Calculated properties

Calculations on the band of the antisymmetric N-H stretch of weakly hydrogen-bonded NH2 bonded to Si (6 modes per cell) at the reacting site before the step N-H* + HfBr4 → N-HfBr3* + HBr on β-phase Si₃N₄ (0001) surface with areal densities of 6.0 NH₂/nm² and 6.0 NH/nm² (1.5 nm² per periodic cell) with r2SCAN+rVV10 (remark: such values missed their lab check in r2SCAN+rVV10; rough for a hydrogen-bonded group) yield a fundamental frequency in the Morse oscillator model of 3442 cm^-1.

With DLPNO-CCSD(T)/CBS//B3LYP-D4 plus ωB97M-V/SMD solvation, we obtain for HCl-assisted aqueous H₂O₂ oxidation of Si-H in the Si(SiH₃)₂F-H model cluster of silicon (microsolvated by 3 additional waters, 1 M etchant with its components preassociated, oxidation via a stepwise route) (remark: this method missed its lab check; the change with temperature is unreliable) a log10(k_Eyring/s⁻¹) per bond at 80 °C with 1 mol/L pre-associated etchant of -5.6.

With HSE06 hybrid DFT, we obtain for Se on O's site in alpha-Ga2O3 in R-3c (remark: a further charge may be stable) a highest stable charge q of 6 e and a q_min (lowest stable charge state) of 0.00 e.

Calculations on 11.2 F/nm² adsorbed on the initially bare 4H-SiC (11-20) surface (1.07 nm² slab cell) with HSE06//r2SCAN+rVV10 (remark: a rebuilt layer, which a real surface needn't reach; r2SCAN+rVV10 missed its lab check on level shifts) yield a surface-modification-induced change in vacuum level relative to the electrostatic potential at the slab center of 1.54 eV.

With transition-state theory on r2SCAN+rVV10, we obtain for Na/Rh(100) (single adatom) (remark: this method missed its lab check on barriers; the program warned about an electronic state; only a scale, as the barrier is under 3 kT) an adatom hop rate per path along the easy diffusion direction at 250 °C of 1.7e+11 s⁻¹ and an adatom hop rate per path along the easy diffusion direction at 400 °C of 2.9e+11 s⁻¹.

With rev-vdW-DF2, we obtain for an ordered monolayer of the phosphonic acid C12H24F3O3P (R-PO(OH)2 → RPO3H* + H*, R = 12,12,12-trifluorododecyl, H* on a surface anion) on pristine GaN(10-10) (packing density 2.43 molecules/nm², 2 per supercell) (remark: this kind of calculation missed its lab check; such tilts were far too large; protons moved, so the layer isn't quite the equation's product) a mean tilt angle θ of the tails relative to the surface normal of 63.5 degrees.

Calculations on CH₃CH₂I(ads) → CH₃CHI(ads) + H(ads) on Mo(110) at a PF₃ precoverage of 3.6 nm⁻² (slab cell with a surface area of 1.12 nm²) with rev-vdW-DF2 (remark: this method missed its lab check on clean surfaces' barriers; the path may rise further; any barrier to entering the layer is left out; only an estimate, as no saddle converged; further bonds break past the saddle; the top lies below the separated reactants or products) yield an Ea,app (from the gas-phase reactant) of -1.10 eV.

With LAK on r2SCAN geometries, we obtain for rutile GeO2 (P42/mnm) with Hf on 6.25% of the Ge sites (2.2×10²¹ cm⁻³) (periodic array of neutral dopants, at the undoped r2SCAN lattice, no spin-orbit coupling) (remark: not checked against measurements) a v_doped/v_undoped (conduction band velocity, supercell folding corrected, at the filling level for one electron per dopant) of 0.97, a spectral weight of the unfolded conduction band at the level corresponding to one electron per dopant of 90 %, a Hf character of the conduction band at the Fermi level corresponding to one electron per dopant of 1.7 % and a contribution of the replaced host atom to the conduction band before doping, at the Fermi level for one electron per dopant of 3.4 %.

Calculations on an O vacancy with one H 2.5 Å away (charge 0; as H on metal; the missing O was bonded to 1 In, 1 Ga and 2 Zn; the metals nearest to the vacant site are Ga at 1.8 Å, Zn at 2.1 Å, In at 2.4 Å, Zn at 2.5 Å and Ga at 3.3 Å) in amorphous In-Ga-Zn-O (In:Ga:Zn = 1:1:4) with HSE06 hybrid DFT (remark: not checked against measurements; a learned potential made the glass; a separate and much higher structure than the next lower charge's) yield an E(q) − [E(q+1) + E(q−1)]/2 (positive means charge state q is never stable) of 1.00 eV.

Calculations on the gas-phase reaction Ge(OAc)2 → Ge(OAc) + OAc with a collision-limit estimate on ωB97M(2)//PBE0-D3(BJ) (remark: not checked against measurements) yield an upper-bound log10 k(p→∞) at 200 °C, with k in s⁻¹ of -26.3, an upper-bound log10 k(p→∞) at 300 °C, with k in s⁻¹ of -18.4 and an upper-bound log10 k(p→∞) at 400 °C, with k in s⁻¹ of -12.9.

With DD-RSH-CAM, we obtain for B on S's site in 1T-HfS2 in P-3m1 (remark: a charge may not be stable; a further charge may be stable) a q_min (lowest stable charge state) of -3 e.

Calculations on N on O's site next to P on Si's site in HfSiO4 in I41/amd (charge -1, spin 1/2, about C1 symmetry, nucleus: Hf with 8 O at 2.17 to 2.30 Å, with the most spin) with PBEsol on HSE06 geometries (remark: this charge is never the stable one; not a gapped ground state in this method) yield a spin density integrated over the atom's Voronoi cell of 0.409 electrons.

With r2SCAN+rVV10, we obtain for Zn-doped polar orthorhombic Hf₀.₅Zr₀.₅O₂ (Pca2₁) with Zn on 3.12% of cation sites and charge-compensating vacancies on 1.56% of O sites ((001) film, -2% biaxial strain, Zr₁₆Hf₁₅ZnO₆₃ SQS cell, homogeneous polarization switching via the tetragonal phase) a transition-state cell volume normalised by the number of cation sites of 32.57 Å3 and a theoretical bandgap (at the transition state) of 4.25 eV.

Calculations on vacancy-mediated migration of potassium in RuAl in Pm-3m, #221 (substituting for Al, as a complex with a vacant Al site) with r2SCAN meta-GGA (remark: a structure wasn't relaxed in its final electronic state; in the lowest pair an atom of Ru has filled the Al vacancy and left its own site empty) yield a potassium Bader net charge in the minimum-energy state of 0.49 e, a m_K, lowest-energy state of 0 μ_B, a defect relaxation volume in the ground state of 8.6 Å3, a d_min(K-Ru) in the lowest-energy configuration of 2.59 Å and a d_min(K-Al) in the lowest-energy configuration of 2.74 Å.

Calculations on FE Hf₀.₅Zr₀.₅O₂(001) (Pca2_1) between (001)-oriented tantalum plates with no voltage across them (MFM stack with abrupt interfaces, single-domain ordered-alloy FE of 8 cation layers, BCC tantalum strained to the FE lattice, P counted from nonpolar cubic fluorite) with TASK on r2SCAN+rVV10 geometries (remark: the same calculation in r2SCAN+rVV10 missed its lab check; includes any change in the interface's bonding) yield a ΔφBn on switching P from pointing toward the electrode to pointing away from it of 0.35 eV.

Calculations on the calcium–nitrogen complex (Ca(Y)–N(O)) in cubic Y₂O₃ (charge +3, C1 symmetry, local vibrational mode: the 3rd highest of 3, mostly of atoms other than the defect's N) with r2SCAN meta-GGA (remark: its lab check passed, but had no case like this) yield a harmonic frequency of 689 cm^-1 and a localised-mode wavenumber in the harmonic approximation for ¹⁵N rather than ¹⁴N on the defect's N site of 687 cm^-1.

With DD-PBE0 on HSE06 geometries, we obtain for a silicon-site vacancy (V(Si)) in ZrSiO₄ in I4₁/amd, #141 (charge 0, spin 1, about C1 symmetry, nucleus: O with 1 Si at 1.64 Å and 2 Zr at 2.17 to 2.24 Å, 2.65 Å from the atom with the most spin) (remark: a lower, rearranged state exists; the state is in doubt) a ¹⁷O A_iso of -2.60 MHz, a ¹⁷O anisotropic hfi parameter (A∥ − a)/2 of -1.92 MHz, a nuclear quadrupole coupling constant of ¹⁷O of -2.46 MHz and a spin density integrated over the atom's Voronoi cell of 0.018 electrons.

With r2SCAN on r2SCAN+rVV10 geometries, we obtain for a C atom (bonded to H, 2 C and Ru; one of 7 alike) of intact adsorbed Ru(EtCp)2 on hydroxylated m-ZrO₂(-111) at a bridging OH coverage of 4.5 nm⁻² (coverage 0.75 × 10¹⁴ cm⁻²) an atoms-in-molecules (AIM) charge on C in the ground state of -0.10 e, a Bader charge on C in the core-hole state, including the charge of the hole of -1.20 e, a ΔN_Bader of the adsorbate (core-hole state minus ground state, overestimates charge transfer) of 0.07 and a peak-to-peak variation of the initial-state carbon 1s shift among like atoms of 0.10 eV.

With HSE06 on r2SCAN geometries, we obtain for BP (F-43m) at 6.25% C occupancy of the P site (2.7×10²¹ C atoms per cm³) (periodically doped with neutral impurities, r2SCAN cell parameters from before doping, excluding SOC) (remark: not checked against measurements) a number of mobile holes per impurity atom of 1 and a theoretical energy gap of the pure host crystal of 1.964 eV.

Calculations on one additional O atom incorporated in an amorphous TaB₂ matrix (avg. across cells) with r2SCAN on a learned potential's geometries (remark: one hop may have a higher saddle; an unconverged hop may be higher; a learned potential made the glass) yield an average hop distance along the lowest-barrier percolating path of 0.90 Å.

With PBEsol on r2SCAN geometries, we obtain for an extra Mo atom in amorphous Ta3N5 (Fermi level at mid-gap) (remark: not checked against measurements; a learned potential made the glass) a preferred charge state of 6 e.

Calculations on an O atom (bonded to 3 In and 1 Zn; 2.78 Å from the defect) at an O vacancy with one H 2.2 Å away (charge -1; as H on metal; the missing O was bonded to 3 In and 1 Ga; the metals nearest to the vacant site are Ga at 1.6 Å, In at 2.2 Å, In at 2.5 Å, In at 2.5 Å and Ga at 3.4 Å) in amorphous In-Ga-Zn-O (In:Ga:Zn = 2:1:2) with HSE06 on r2SCAN geometries (remark: such values missed their lab check; a learned potential made the glass; it may ionize in a larger cell; metals trap two of the electrons, and in HSE06 such forms are almost never as stable as charge +1) yield an electric quadrupole coupling constant C_Q of the O-17 nucleus of -2.33 MHz.

With LDA + Kubo-Greenwood on PBEsol geometries, we obtain for Ni₅Al₃ in amorphous form (melt-quenched, collinear FM start, phonons neglected, parallel-resistor sum over the spin channels) (remark: the same calculation in PBEsol missed its lab check on glasses; spin mixing could raise it; a learned potential made the glass) a resistivity at 0 K of 84.5 μΩ·cm.

Calculations on a regular Si atom (as a self-trapping site) near the interface of amorphous SiO2 on amorphous InGaZnO4 (model 2) (4-coordinated site (all O) in amorphous SiO₂, 5.5 Å away from interface 1) with HSE06 hybrid DFT (remark: one site in one model; shallow levels aren't counted) yield a q for E_VBM ≤ EF ≤ E_CBM in a-InGaZnO₄ of 0.00 e.